First-principles data

Q: What does r²SCAN give for Hf$_5$C$_3$Te (P$\bar{6}$2m)?
A: The density is 12.27 g/cm³, the cohesive energy is 7.19 eV/atom and the states at Fermi level is 0.286 per eV per atom.

Q: What does r²SCAN give for Chevrel-phase Mo$_3$Se$_4$?
A: The bulk modulus is 31 GPa.

Task: estimate the GGA-PBEsol result for TaW$_2$MoN$_6$ (Cmcm).
Answer: formation energy -0.62 eV/atom

Q: What does r2SCANh give for La$_9$Ta$_2$PoO$_{21}$ (C2/m) (element: H)?
A: The mean binding energy of H in the voids is 0.95 eV, the swelling on filling with H is 0.9 %, the H atoms taken up per formula unit is 0.5 and the calculated band gap once filled with H is 1.24 eV.

Q: What does r²SCAN give for TiV$_5$C$_6$ (C2/m)?
A: The bulk modulus is 311 GPa.

Q: What does r²SCAN give for the Pt$_3$Sb (110) surface (Pm$\bar{3}$m) (remark: perhaps lowered by a distortion)?
A: The surface energy is 0.52 J/m2.

Task: estimate the r²SCAN result for the (101) surface of Ag3SnGe4P6 (I-42m) (remark: may be polar).
Answer: surface energy 0.88 J/m2

Task: estimate the r²SCAN result for La2CuAl3 (P6/mmm).
Answer: volume 23.9 Å³/atom

Task: estimate the HSE result for Ag$_2$HgGeSe$_3$S (Cm).
Answer: calculated band gap 0.83 eV

Q: What does r2SCAN+U+rVV10 give for the (10-10) surface of TlNi2GeO3(AsO4) (P31c)?
A: The surface energy is 0.90 J/m2.

Q: What does r²SCAN give for Gd$_2$UO$_6$ (P$\bar{3}$m1)?
A: The calculated band gap is 1.92 eV.

Task: estimate the r²SCAN result for the NiAl$_2$O (001) surface (P$\bar{4}$m2).
Answer: surface energy 0.08 J/m2

Q: What does r2SCAN+U give for KFeSiO4 (Cc)?
A: The formation energy is -2.43 eV/atom.

Q: What does r²SCAN give for MnNb$_3$O$_6$ (P6$_3$22)?
A: The largest atomic moment is 4.11 μB, the magnetisation is 0.41 T, the size of the spin polarisation at Fermi level is 66 % and the lead of parallel spins over the best other order is 21 meV per magnetic atom.

Q: What does r²SCAN give for Mg$_3$Hg$_2$Be$_5$F$_{20}$ (I4$_1$/a)?
A: The volume is 9.9 Å³/atom.

Task: estimate the r²SCAN result for NiAs-type PtSn (P6$_3$/mmc).
Answer: shear modulus 49 GPa and Young's modulus 133 GPa

Task: estimate the PBEsol against the same mixture relaxed again result for Ta$_4$CN$_3$ (P6$_3$/mmc) (compare: mixture).
Answer: energy in PBEsol above the mixture of its competing phases 32 meV per atom

Task: estimate the r²SCAN result for Sr$_2$ZnO$_3$ (Pnma).
Answer: density 5.41 g/cm³, energy above competing phases 23 meV/atom and cohesive energy 4.77 eV/atom

Q: What does r2SCAN+U give for CoGa$_3$O$_6$ (P2$_1$/m)?
A: The volume is 10.1 Å³/atom.

Q: What does HSE give for CsRbBa3IrTa3O13 (Amm2)?
A: The calculated least direct gap is 1.89 eV.

Q: What does r²SCAN give for LiBa$_3$TeF$_5$ (P4/nmm)?
A: The density is 4.89 g/cm³, the energy above competing phases is 37 meV/atom and the cohesive energy is 4.98 eV/atom.

Task: estimate the r²SCAN result for the PtCd (100) surface (Pmma).
Answer: surface energy 0.94 J/m2

Q: What does r²SCAN give for the CoNiZnGa$_5$ (111) surface (Pmn2$_1$) (remark: on the CoGa2 side of (111), next to Co)?
A: The barrier to splitting adsorbed H2 in r2SCAN is 0.08 eV, the transition-state energy for splitting H2 in r2SCAN is -0.81 eV and the energy of H2's fragments side by side in r2SCAN is -0.84 eV.

Task: estimate the r2SCAN+rVV10 result for Sc3RhS6 (Fdd2).
Answer: formation energy -1.76 eV/atom